DFT results

A surface Mo atom (bonded to H, O and 10 Mo, and to C of the adsorbate; 1.1 Å below the adsorbate-free surface's top heavy atom) beside reacted imidazole (split into C3H3N2 (on Mo) and H (on Mo)) on Mo(110), with half a layer of O in threefold hollows (2×1) (coverage 0.89 per nm²) was studied in r2SCAN ΔSCF on r2SCAN+rVV10 geometries (remark: its lab check passed, but had no case like this; other products may be lower), where its Mo 3d5/2 core-electron binding energy (CEBE) from EF on a scale anchored to one measured line equals 228.04 eV, its Mo 3d5/2 BE shift from the substrate signal equals 0.15 eV, its Mo 3d5/2 BE shift from the substrate line (initial-state part only) equals 0.19 eV and its core-hole screening contribution to the Mo 3d5/2 BE shift relative to the substrate signal equals -0.04 eV.